Calculated properties

## Y$_2$IrPt$_3$Al$_4$ (P$\bar{4}$m2)
r2SCAN+D3(BJ) results
density of states within about 0.4 eV of the Fermi level: 0.506 states/eV per atom

## Rh2PtCuAl8 (C222), Pd substituting for Cu, 1 in 4
DFT (LDA) results
density of states within about 0.4 eV of the Fermi level: 0.410 states/eV per atom

## Y3Lu3Ru4Ni2 (I4/mmm)
DFT (LDA) results
density of states within about 0.4 eV of the Fermi level: 0.583 states/eV per atom

## B2 RhIn, Zr dopant on an In site (Zr$_{In}$), dopant: Zr, 12.5%
optB88-vdW results
density of states within about 0.4 eV of the Fermi level: 0.545 states/eV per atom

## Sc$_2$Pd$_5$Al (Pbam)
OFR2 results
density of states within about 0.4 eV of the Fermi level: 0.522 states/eV per atom

## W$_2$VSnS$_8$ (Imm2), neutral antisite vanadium on the W sublattice, periodic cell with 24 atoms
r2SCAN+rVV10 results
density of states within about 0.4 eV of the Fermi level: 0.318 states/eV per atom
spin polarisation near the Fermi level: 23.70 %
net spin moment of the cell: 2.455 μB
largest spin moment on one atom: 1.221 μB

## CoPd (Pmma)
DFT (r2SCAN) results
density of states within about 0.4 eV of the Fermi level: 0.814 states/eV per atom
spin polarisation near the Fermi level: -69.33 %
largest spin moment on one atom: 2.186 μB
energy of mixing from Co and Pd in the P63/mmc structure: -4.001 meV/atom
measured: CoPd (phase not stated): ordered moment = 1.97 μB (for Co, neutron diffraction)

## Hf$_6$Zr$_2$CN$_7$ (Pmmm), P dopant on a N site (P$_{N}$) (site 5 of 5), 1 out of 14
TASK results
density of states within about 0.4 eV of the Fermi level: 0.258 states/eV per atom